compound  space group  case  method  result  experiment
Ge5O8F4  P2/m  (100) surface  r2SCAN+rVV10  surface energy 0.17 J m-2  -
Ag2ZnI4  I-4  -  r²SCAN  net magnetization 0.00 μB per atom  -
TlInO2Br2  P2/c  -  r2SCAN+rVV10  ΔHf -1.12 eV per atom  -
PdPS (palladium phosphide sulfide)  C2/c, #15  -  r2SCAN+rVV10  density ρ 5.17 g/cm³; formation energy ΔEcp relative to the most competing phases -60 meV atom⁻¹; cohesive energy 4.20 eV per atom  PdPS (PdPS type, Pbcn): density 5.23 g/cm³ (298 K, X-ray density)
BaAu5  P6/mmm  -  r²SCAN  ΔHf -0.49 eV per atom  -
GaAs:Zn ([Zn] = 10^20.7 cm⁻³, growth temperature 1000 °C, anion share 0.75)  -  -  HSE (33% exact exchange) with charged-cell correction  EA − EV 0.0236 eV  -
Nb2O11P2Sr  R32, #155  -  r²SCAN  density ρ 4.06 g/cm³; formation energy ΔEcp relative to the most competing phases 15 meV atom⁻¹; cohesive energy 6.13 eV per atom  -
ErPt  Cmcm, #63  (010) surface  r²SCAN  WF 3.14 eV  -
orthorhombic potassium calcium trifluoride  Pnma, #62  -  r²SCAN  net magnetization 0.00 μB per atom  -
CsO3Pa  R-3, #148  (0001) surface  r2SCAN+rVV10  valence band maximum below the vacuum level 4.14 eV  -
Sr impurity in 600-nm-thick Ga19In17N36 with a doping concentration of 1 × 10¹⁷ cm⁻³  -  -  HSE06 multiphonon and radiative capture in SRH statistics  log₁₀ of the Shockley-Read-Hall (SRH) carrier lifetime -9.23 s  -
Si: the Si(001) surface with 4 Cl added and 2 Si removed, structure d079f7  -  -  r²SCAN  E_rel (start = 0) -1.06 eV  -